Simulation summary

Compound; Symmetry; Functional; Remark; ΔHf [eV per atom]; experiment
Ti2PdNi2; P4/mbm; AM05; doubtful: it includes the strain energy of another functional's geometry; -0.51; -
Mo2TaNb3Al2C6; Pm, No. 6; r2SCAN; -; -0.29; -
Sr2TaO4; I4/mmm; r2SCAN; -; -3.06; -
Mg5Ta4; I4/mmm, No. 139; PET-OMAD-S (machine-learned potential); -; 0.23; -
AgAuAsPO4; Pm, No. 6; HSE06+D3(BJ); doubtful: it includes the strain energy of another functional's geometry; -0.85; -
W4Os8Ga3Sn; I4/mmm; r2SCAN; doubtful: it includes the strain energy of another functional's geometry; 0.10; -
PtPdTe3Se; P3m1, No. 156; PBEsol; doubtful: it includes the strain energy of another functional's geometry; -0.34; -
VNi2Si3; P-4m2, No. 115; HSE06; doubtful: it includes the strain energy of another functional's geometry; -0.33; -
La8Ga6AlTl; Fmm2, No. 42; PET-OMAD-S (machine-learned potential); -; -0.55; -
BaCaBiBr; R-3m, No. 166; r2SCAN; -; -1.71; -
MgNi2Al; Fm-3m, No. 225; PBEsol; -; -0.40; -
alpha-Ti2O3; -; PBEsol; -; -3.01; formation enthalpy -367 kcal/mol (corundum)
Sr3EuMg4Bi8; Amm2, No. 38; HSE06; -; -0.70; -
Sr2Au4InSi3; P-4m2, No. 115; SCAN; doubtful: it includes the strain energy of another functional's geometry; -0.64; -
Hf2Ru; P4/mmm, No. 123; vdW-DF3-opt1; doubtful: it includes the strain energy of another functional's geometry; -0.51; -
Sr4CuAg3Zn2; Cm, No. 8; LDA; -; -0.20; -